First-principles data

## Ge2N2O (Cm, #8), germanium-site lithium, on 1 of 12 sublattice sites
HSE results
substitutional energy: 5.5 eV

## Zn2Cd5Se7 (Cm, #8), selenium-site phosphorus (site 1 of 7), on 1 of 21 sublattice sites
N12 results
remark: doubtful: it includes the strain energy of another functional's geometry
substitutional energy: 2.0 eV